First-principles data

crystal	system	method	remark	nuclear quadrupole coupling constant C_Q of ¹⁷O [MHz]	quadrupolar asymmetry parameter η<sub>Q</sub>
InGaZnO<sub>4</sub> in the amorphous phase	O atom (bonded to 3 In and 1 Ga; 3.48 Å from the defect) at an O vacancy holding one H (charge -1; as H on metal; the missing O was bonded to 1 In, 1 Ga and 2 Zn; nearest metals Zn at 1.9 Å, Zn at 2.1 Å, In at 2.7 Å, Ga at 2.7 Å and Zn at 3.1 Å)	r2SCAN meta-GGA	such values missed their lab check; a learned potential made the glass; metals trap two of the electrons, and in HSE06 such forms are almost never as stable as charge +1	2.38	0.37